When MnHC2O3 [P21/c, No. 14] (at 300 K) is calculated with DFT-r2SCAN, the specific-heat-weighted anharmonic phonon linewidth in percent of frequency is 4.1.
We ran DFT-r2SCAN on LiSr2Be(B2O5)(BO3) [P21/c] (at 300 K) and found that its κ_L,b is 1.4 W/m·K.
We ran HSE06 with spin–orbit coupling on valence-band holes in LuYO2(O2) [Cm, No. 8] and found that its max. power factor/τ (T = 300 K) is 15 ×10¹⁰ W/(m K² s), its max. power factor/τ (T = 600 K) is 42 ×10¹⁰ W/(m K² s) and its max. power factor/τ (T = 900 K) is 53 ×10¹⁰ W/(m K² s).
When Ti on Pb's site in pre-perovskite PbTiO3 [I4/m] (in the growth that favours it most) is calculated with r2SCAN with HSE06 band edges (remark: further charges may be stable), the defect formation energy of the +1 charge state for E_F at the valence band edge is -0.17 eV.
When Hf2ZrTaFe8 [P3m1] is calculated with r2SCAN with spin–orbit coupling, the anisotropy constant K is 0.11 MJ/m³ and the anisotropy energy E_ani is 0.015 meV per magnetic atom.
When the 197Au Mössbauer resonance in Hf2CuAuGa2 [P3m1, No. 156] is calculated with DFT-r2SCAN, the electric quadrupole splitting at the gold nucleus is 0.19 mm/s, the electric field gradient (EFG) V_zz at gold nuclei is 1.83 ×10²¹ V/m² and the gold electric field gradient (EFG) asymmetry parameter is 0.00.
We ran r2SCAN with spin–orbit coupling on Fe2MnAl [P4/mmm, No. 123] and found that its anisotropy constant K is -0.47 MJ/m³ and its anisotropy energy E_ani is -0.049 meV per magnetic atom.
We ran r2SCAN+rVV10 on the 189Os Mössbauer resonance in La6NiOs2Br3 [C2/m, No. 12] and found that its eQV_zz(Os) is -11.58 mm/s, its electric field gradient (EFG) V_zz at osmium nuclei is -16.3 ×10²¹ V/m² and its osmium electric field gradient (EFG) asymmetry parameter is 0.01.